{"formula": "In-Ga-O in the amorphous phase (In:Ga at. ratio 1:2)", "case": "O atom (bonded to 1 In and 3 Ga; 3.44 Å from the defect) at an O vacancy (charge 0; the missing O was bonded to 1 In and 2 Ga; nearest metals Ga at 1.6 Å, In at 1.7 Å, Ga at 1.9 Å, Ga at 3.0 Å and Ga at 3.4 Å)", "xc": "DFT (r2SCAN)", "remark": "not checked against measurements; a learned potential made the glass; with the core hole its sign may differ", "initial-state O 1s core-level shift (CLS) from the mean O binding energy in the defect-free film [eV]": -0.21, "change in the atom's initial-state O 1s binding energy on introducing the defect [eV]": -0.12}
{"formula": "amorphous multicomponent oxide with In, Ga and Zn cations in a mole ratio of 1:4:1", "case": "O atom (bonded to 1 In and 2 Ga; 2.39 Å from the defect) at an O vacancy holding one H (charge -1; as H on metal; the missing O was bonded to 2 Ga and 1 Zn; nearest metals Ga at 1.3 Å, Ga at 1.7 Å, Zn at 2.1 Å, Ga at 3.0 Å and Ga at 3.5 Å)", "xc": "DFT (r2SCAN)", "remark": "not checked against measurements; a learned potential made the glass; metals trap two of the electrons, and in HSE06 such forms are almost never as stable as charge +1; without the cell's charged background, about 0.2 eV higher per unit of positive charge; with the core hole its sign may differ", "initial-state O 1s core-level shift (CLS) from the mean O binding energy in the defect-free film [eV]": -0.28, "change in the atom's initial-state O 1s binding energy on introducing the defect [eV]": -0.08}
{"formula": "amorphous multicomponent oxide with In, Ga and Zn cations in a mole ratio of 3:1:1", "case": "O atom (bonded to 2 In and 1 Ga; 3.98 Å from the defect) at an O vacancy with one H 2.8 Å away (charge -1; as H on metal; the missing O was bonded to 3 In and 1 Ga; the metals nearest to the vacant site are Ga at 1.4 Å, In at 2.0 Å, In at 2.5 Å, In at 3.6 Å and Ga at 3.9 Å)", "xc": "DFT (r2SCAN)", "remark": "not checked against measurements; a learned potential made the glass; metals trap two of the electrons, and in HSE06 such forms are almost never as stable as charge +1; without the cell's charged background, about 0.2 eV higher per unit of positive charge; with the core hole its sign may differ", "initial-state O 1s core-level shift (CLS) from the mean O binding energy in the defect-free film [eV]": 0.43, "change in the atom's initial-state O 1s binding energy on introducing the defect [eV]": 0.15}
{"formula": "amorphous Ga2O3 (a-Ga2O3)", "case": "O atom (bonded to 3 Ga; 2.84 Å from the defect) at an O vacancy holding one H (charge +1; as H on metal; the missing O was bonded to 3 Ga; nearest metals Ga at 1.9 Å, Ga at 2.1 Å, Ga at 2.1 Å, Ga at 3.0 Å and Ga at 3.2 Å)", "xc": "DFT (r2SCAN)", "remark": "not checked against measurements; a learned potential made the glass; without the cell's charged background, about 0.2 eV higher per unit of positive charge; with the core hole its sign may differ", "initial-state O 1s core-level shift (CLS) from the mean O binding energy in the defect-free film [eV]": 0.22, "change in the atom's initial-state O 1s binding energy on introducing the defect [eV]": 0.33}
{"formula": "Ga-Zn-O in the amorphous phase (Ga:Zn at. ratio 1:2)", "case": "O atom (bonded to 1 Ga and 2 Zn; 3.04 Å from the defect) at interstitial H (charge -1; as a hydroxyl; nearest metals Zn at 2.4 Å, Zn at 2.4 Å, Zn at 2.4 Å, Zn at 2.7 Å and Ga at 2.9 Å)", "xc": "DFT (r2SCAN)", "remark": "not checked against measurements; a learned potential made the glass; it may ionize in a larger cell; metals trap two of the electrons, and in HSE06 such forms are almost never as stable as charge +1; includes a lasting rearrangement of the glass; without the cell's charged background, about 0.2 eV higher per unit of positive charge; with the core hole its sign may differ", "initial-state O 1s core-level shift (CLS) from the mean O binding energy in the defect-free film [eV]": -0.50, "change in the atom's initial-state O 1s binding energy on introducing the defect [eV]": -0.01}
{"formula": "In-Zn-O in the amorphous phase (In:Zn at. ratio 2:1)", "case": "O atom (bonded to 4 In; 3.06 Å from the defect) at an O vacancy holding two H (charge +2; as one H on metal and a hydroxyl; the missing O was bonded to 3 In and 1 Zn; nearest metals In at 2.1 Å, In at 2.1 Å, In at 2.6 Å, Zn at 2.9 Å and In at 3.2 Å)", "xc": "DFT (r2SCAN)", "remark": "not checked against measurements; a learned potential made the glass; without the cell's charged background, about 0.2 eV higher per unit of positive charge; with the core hole its sign may differ", "initial-state O 1s core-level shift (CLS) from the mean O binding energy in the defect-free film [eV]": 0.40, "change in the atom's initial-state O 1s binding energy on introducing the defect [eV]": 0.13}
{"formula": "amorphous multicomponent oxide with In, Ga and Zn cations in a mole ratio of 2:3:1", "case": "O atom (bonded to 1 Ga and 2 Zn; 2.90 Å from the defect) at interstitial H (charge -1; as a hydroxyl; nearest metals Ga at 2.3 Å, In at 2.8 Å, In at 2.8 Å, In at 2.9 Å and Ga at 2.9 Å)", "xc": "DFT (r2SCAN)", "remark": "not checked against measurements; a learned potential made the glass; metals trap two of the electrons, and in HSE06 such forms are almost never as stable as charge +1; includes a lasting rearrangement of the glass; without the cell's charged background, about 0.2 eV higher per unit of positive charge; with the core hole its sign may differ", "initial-state O 1s core-level shift (CLS) from the mean O binding energy in the defect-free film [eV]": -0.58, "change in the atom's initial-state O 1s binding energy on introducing the defect [eV]": 0.06}
{"formula": "In-Zn-O in the amorphous phase (In:Zn at. ratio 1:3)", "case": "O atom (bonded to 1 In and 3 Zn; 2.77 Å from the defect) at an O vacancy holding two H (charge 0; as two H on metals; the missing O was bonded to 1 In and 3 Zn; nearest metals In at 2.0 Å, Zn at 2.1 Å, Zn at 2.1 Å, Zn at 2.3 Å and In at 3.3 Å)", "xc": "DFT (r2SCAN)", "remark": "not checked against measurements; a learned potential made the glass; with the core hole its sign may differ", "initial-state O 1s core-level shift (CLS) from the mean O binding energy in the defect-free film [eV]": -0.13, "change in the atom's initial-state O 1s binding energy on introducing the defect [eV]": -0.05}
{"formula": "amorphous multicomponent oxide with In, Ga and Zn cations in a mole ratio of 1:1:2", "case": "O atom (bonded to 1 In and 3 Zn; 3.49 Å from the defect) at interstitial H (charge +1; as a hydroxyl; nearest metals Zn at 2.3 Å, Zn at 2.4 Å, Ga at 2.8 Å, Zn at 3.1 Å and Ga at 3.2 Å)", "xc": "DFT (r2SCAN)", "remark": "not checked against measurements; a learned potential made the glass; without the cell's charged background, about 0.2 eV higher per unit of positive charge; with the core hole its sign may differ", "initial-state O 1s core-level shift (CLS) from the mean O binding energy in the defect-free film [eV]": 0.13, "change in the atom's initial-state O 1s binding energy on introducing the defect [eV]": 0.14}
{"formula": "amorphous multicomponent oxide with In, Ga and Zn cations in a mole ratio of 4:1:1", "case": "O atom (neighbours Ga at 1.88 Å (which has 4 O), In at 2.20 Å (5 O), In at 2.22 Å (6 O), In at 2.32 Å (6 O)), defect-free, melt-quenched sample 7", "xc": "DFT (r2SCAN)", "remark": "not checked against measurements; a learned potential made the glass", "initial-state O 1s core-level shift (CLS) from the mean O binding energy in the defect-free film [eV]": 0.33}
{"formula": "In-Zn-O in the amorphous phase (In:Zn at. ratio 5:1)", "case": "O atom (bonded to 3 In; to 3 In and 1 Zn without the defect; 1.59 Å from the defect) at interstitial H (charge +1; as a hydroxyl; nearest metals In at 2.6 Å, In at 2.6 Å, In at 2.6 Å, In at 2.8 Å and Zn at 2.8 Å)", "xc": "DFT (r2SCAN)", "remark": "not checked against measurements; a learned potential made the glass; includes a lasting rearrangement of the glass; without the cell's charged background, about 0.2 eV higher per unit of positive charge; with the core hole its sign may differ", "initial-state O 1s core-level shift (CLS) from the mean O binding energy in the defect-free film [eV]": -0.30, "change in the atom's initial-state O 1s binding energy on introducing the defect [eV]": -0.34}
{"formula": "amorphous In-Ga-Zn oxide (In:Ga:Zn = 2:1:1)", "case": "O atom (bonded to 1 In, 2 Ga and 1 Zn; 2.78 Å from the defect) at an O vacancy (charge +2; the missing O was bonded to 2 In and 1 Ga; nearest metals In at 2.0 Å, In at 2.3 Å, Ga at 2.5 Å, In at 3.1 Å and In at 3.4 Å)", "xc": "DFT (r2SCAN)", "remark": "not checked against measurements; a learned potential made the glass; includes a lasting rearrangement of the glass; without the cell's charged background, about 0.2 eV higher per unit of positive charge; with the core hole its sign may differ", "initial-state O 1s core-level shift (CLS) from the mean O binding energy in the defect-free film [eV]": 0.68, "change in the atom's initial-state O 1s binding energy on introducing the defect [eV]": 0.06}
{"formula": "amorphous In2O3 (a-In2O3)", "case": "O atom (of a hydroxyl; neighbours In at 2.14 Å (which has 5 O), In at 2.27 Å (6 O), In at 2.42 Å (6 O); H at 1.015 Å; 1.02 Å from the defect) at interstitial H (charge +1; as a hydroxyl; nearest metals In at 2.5 Å, In at 2.6 Å, In at 2.7 Å, In at 2.8 Å and In at 2.9 Å)", "xc": "DFT (r2SCAN)", "remark": "not checked against measurements; a learned potential made the glass; without the cell's charged background, about 0.2 eV higher per unit of positive charge; with the core hole its sign may differ", "initial-state O 1s core-level shift (CLS) from the mean O binding energy in the defect-free film [eV]": 1.13, "change in the atom's initial-state O 1s binding energy on introducing the defect [eV]": 1.17}
{"formula": "amorphous Ga-Zn oxide (Ga:Zn = 1:5)", "case": "O atom (bonded to 4 Zn; 3.51 Å from the defect) at interstitial H (charge -1; as a hydroxyl; nearest metals Ga at 2.2 Å, Ga at 2.5 Å, Zn at 2.6 Å, Zn at 2.6 Å and Zn at 2.9 Å)", "xc": "DFT (r2SCAN)", "remark": "not checked against measurements; a learned potential made the glass; it may ionize in a larger cell; metals trap two of the electrons, and in HSE06 such forms are almost never as stable as charge +1; without the cell's charged background, about 0.2 eV higher per unit of positive charge; with the core hole its sign may differ", "initial-state O 1s core-level shift (CLS) from the mean O binding energy in the defect-free film [eV]": -0.28, "change in the atom's initial-state O 1s binding energy on introducing the defect [eV]": 0.02}
{"formula": "amorphous In-Ga oxide (In:Ga = 1:5)", "case": "O atom (bonded to 1 In and 2 Ga; 2.92 Å from the defect) at interstitial H (charge -1; as H on metal; nearest metals Ga at 1.5 Å, Ga at 3.0 Å, Ga at 3.0 Å, Ga at 3.2 Å and Ga at 3.3 Å)", "xc": "DFT (r2SCAN)", "remark": "not checked against measurements; a learned potential made the glass; usually not the lowest form at this charge; without the cell's charged background, about 0.2 eV higher per unit of positive charge; with the core hole its sign may differ", "initial-state O 1s core-level shift (CLS) from the mean O binding energy in the defect-free film [eV]": -0.10, "change in the atom's initial-state O 1s binding energy on introducing the defect [eV]": 0.14}
{"formula": "Ga-Zn-O in the amorphous phase (Ga:Zn at. ratio 1:1)", "case": "O atom (neighbours Ga at 1.85 Å (which has 4 O), Ga at 1.96 Å (5 O), Zn at 2.01 Å (4 O), Ga at 2.18 Å (5 O)), defect-free, melt-quenched sample 5", "xc": "DFT (r2SCAN)", "remark": "not checked against measurements; a learned potential made the glass", "initial-state O 1s core-level shift (CLS) from the mean O binding energy in the defect-free film [eV]": 0.33}
{"formula": "amorphous Ga-Zn oxide (Ga:Zn = 2:1)", "case": "O atom (bonded to 2 Ga and 1 Zn; 3.93 Å from the defect) at interstitial H (charge -1; as a hydroxyl; nearest metals Ga at 2.2 Å, Ga at 2.2 Å, Zn at 2.4 Å, Ga at 2.9 Å and Ga at 3.1 Å)", "xc": "DFT (r2SCAN)", "remark": "not checked against measurements; a learned potential made the glass; metals trap two of the electrons; without the cell's charged background, about 0.2 eV higher per unit of positive charge; with the core hole its sign may differ", "initial-state O 1s core-level shift (CLS) from the mean O binding energy in the defect-free film [eV]": 0.05, "change in the atom's initial-state O 1s binding energy on introducing the defect [eV]": 0.16}
{"formula": "In-Ga-O in the amorphous phase (In:Ga at. ratio 2:1)", "case": "O atom (bonded to 2 In and 1 Ga; 2.70 Å from the defect) at an O vacancy holding two H (charge 0; as two H on metals; the missing O was bonded to 2 In and 2 Ga; nearest metals Ga at 2.0 Å, Ga at 2.0 Å, In at 2.6 Å, In at 2.6 Å and Ga at 3.5 Å)", "xc": "DFT (r2SCAN)", "remark": "not checked against measurements; a learned potential made the glass; with the core hole its sign may differ", "initial-state O 1s core-level shift (CLS) from the mean O binding energy in the defect-free film [eV]": 0.23, "change in the atom's initial-state O 1s binding energy on introducing the defect [eV]": -0.20}
{"formula": "In-Zn-O in the amorphous phase (In:Zn at. ratio 1:5)", "case": "O atom (bonded to 4 Zn; 2.78 Å from the defect) at an O vacancy (charge 0; the missing O was bonded to 1 In and 3 Zn; nearest metals Zn at 1.6 Å, Zn at 2.1 Å, Zn at 2.3 Å, In at 2.6 Å and Zn at 3.3 Å)", "xc": "DFT (r2SCAN)", "remark": "not checked against measurements; a learned potential made the glass; with the core hole its sign may differ", "initial-state O 1s core-level shift (CLS) from the mean O binding energy in the defect-free film [eV]": 0.32, "change in the atom's initial-state O 1s binding energy on introducing the defect [eV]": 0.28}
{"formula": "amorphous In-Ga-Zn oxide (In:Ga:Zn = 2:1:2)", "case": "O atom (bonded to 1 In, 1 Ga and 1 Zn; 2.97 Å from the defect) at an O vacancy holding one H (charge +1; as H on metal; the missing O was bonded to 1 In, 1 Ga and 1 Zn; nearest metals Ga at 1.7 Å, In at 2.3 Å, Zn at 2.4 Å, In at 3.3 Å and Zn at 3.3 Å)", "xc": "DFT (r2SCAN)", "remark": "not checked against measurements; a learned potential made the glass; without the cell's charged background, about 0.2 eV higher per unit of positive charge; with the core hole its sign may differ", "initial-state O 1s core-level shift (CLS) from the mean O binding energy in the defect-free film [eV]": -0.45, "change in the atom's initial-state O 1s binding energy on introducing the defect [eV]": -0.24}
{"formula": "amorphous In-Ga oxide (In:Ga = 1:1)", "case": "O atom (bonded to 2 In and 2 Ga; 2.54 Å from the defect) at an O vacancy holding one H (charge +1; as H on metal; the missing O was bonded to 1 In and 2 Ga; nearest metals Ga at 1.9 Å, In at 2.2 Å, Ga at 2.4 Å, Ga at 2.9 Å and Ga at 3.5 Å)", "xc": "DFT (r2SCAN)", "remark": "not checked against measurements; a learned potential made the glass; without the cell's charged background, about 0.2 eV higher per unit of positive charge; with the core hole its sign may differ", "initial-state O 1s core-level shift (CLS) from the mean O binding energy in the defect-free film [eV]": 0.82, "change in the atom's initial-state O 1s binding energy on introducing the defect [eV]": 0.14}
{"formula": "a-InGaZnO4 at a low density of 5.24 g/cm³", "case": "O atom (bonded to 2 Ga and 1 Zn; to 2 Ga and 2 Zn without the defect; 2.87 Å from the defect) at interstitial H (charge +1; as a hydroxyl; nearest metals Zn at 2.5 Å, In at 2.7 Å, Zn at 3.0 Å, Zn at 3.1 Å and Ga at 3.4 Å)", "xc": "DFT (r2SCAN)", "remark": "not checked against measurements; a learned potential made the glass; includes a lasting rearrangement of the glass; without the cell's charged background, about 0.2 eV higher per unit of positive charge; with the core hole its sign may differ", "initial-state O 1s core-level shift (CLS) from the mean O binding energy in the defect-free film [eV]": 0.08, "change in the atom's initial-state O 1s binding energy on introducing the defect [eV]": -0.67}
{"formula": "In-Ga-O in the amorphous phase (In:Ga at. ratio 3:1)", "case": "O atom (bonded to 3 In; to 4 In without the defect; 2.66 Å from the defect) at an O vacancy holding one H (charge -1; as H on metal; the missing O was bonded to 3 In and 1 Ga; nearest metals In at 1.9 Å, In at 2.0 Å, Ga at 2.1 Å, In at 2.7 Å and Ga at 3.7 Å)", "xc": "DFT (r2SCAN)", "remark": "not checked against measurements; a learned potential made the glass; it may ionize in a larger cell; metals trap two of the electrons, and in HSE06 such forms are almost never as stable as charge +1; without the cell's charged background, about 0.2 eV higher per unit of positive charge; with the core hole its sign may differ", "initial-state O 1s core-level shift (CLS) from the mean O binding energy in the defect-free film [eV]": -0.33, "change in the atom's initial-state O 1s binding energy on introducing the defect [eV]": 0.07}
{"formula": "amorphous multicomponent oxide with In, Ga and Zn cations in a mole ratio of 1:3:2", "case": "O atom (bonded to 3 Ga; 2.83 Å from the defect) at an O vacancy holding one H (charge -1; as H on metal; the missing O was bonded to 2 Ga and 1 Zn; nearest metals Ga at 1.5 Å, Ga at 1.7 Å, Zn at 2.3 Å, Ga at 3.2 Å and Ga at 3.3 Å)", "xc": "DFT (r2SCAN)", "remark": "not checked against measurements; a learned potential made the glass; metals trap two of the electrons, and in HSE06 such forms are almost never as stable as charge +1; without the cell's charged background, about 0.2 eV higher per unit of positive charge; with the core hole its sign may differ", "initial-state O 1s core-level shift (CLS) from the mean O binding energy in the defect-free film [eV]": 0.51, "change in the atom's initial-state O 1s binding energy on introducing the defect [eV]": -0.04}